Task: estimate the OFR2 result for MgScRhZn (space group F-43m).
Answer: density of states within about 0.4 eV of the Fermi level 0.601 states/eV per atom

Q: What does PBEsol give for a (1 1 0)-oriented surface of WMnFeAl (space group F-43m) (8.2 Å slab)?
A: The work function is 4.97 eV.

Task: estimate the HSE03 result for neutral Vac(Ta) (next to 2 Fe, 6 Nb and 6 Ta) in Ta3Nb2Fe (space group Cmmm) (24-atom host supercell).
Answer: density of states within about 0.4 eV of the Fermi level 0.960 states/eV per atom, spin polarisation near the Fermi level 2.85 %, net spin moment of the cell 6.657 μB and largest spin moment on one atom 3.028 μB

Q: What does PBEsol give for a (3 1 1)-oriented surface of Cu3Au-type TiPt3 (7.1 Å slab)?
A: The calculated band gap is 0.00 eV.

Q: What does PBEsol give for neutral Vac(Si) in Ca3SiO5 (space group P63mc) (36-atom host supercell) (remark: doubtful: two programs disagree under PBEsol)?
A: The net spin moment of the cell is 2 μB.

Task: estimate the r2SCAN result for neutral Ca(Ba) (site 1 of 3) in ordered Ba0.75Ca0.25 (space group C2/m) (32-atom host supercell).
Answer: density of states within about 0.4 eV of the Fermi level 1.598 states/eV per atom

Q: What does HSEsol give for a (1 0 0)-oriented surface of Li2BaSiTe4 (space group I-42m) (15.0 Å slab)?
A: The electron affinity is 4.18 eV.

Q: What does r2SCAN give for a (1 0 0)-oriented surface of Cu2InSi (space group P21/m) (7.9 Å slab)?
A: The work function is 4.65 eV.

Task: estimate the LDA result for Si2CN4 (space group Aea2).
Answer: calculated widest gap near the Fermi level 4.305 eV and calculated gap between filled and empty levels 4.305 eV

Task: estimate the HISS result for the (010) surface of MgZn3SeTe3 (space group Cm) (8.5 Å film).
Answer: ionization energy 6.32 eV

Q: What does r2SCAN give for LaTl5S4 (space group C2/m)?
A: The energy of formation is -0.97 eV/atom.

Task: estimate the PBEsol result for a (1 0 0)-oriented surface of Hf2Si (space group I4/mcm) (13.0 Å slab).
Answer: density of states within about 0.2 eV of the Fermi level 0.630 states/eV per atom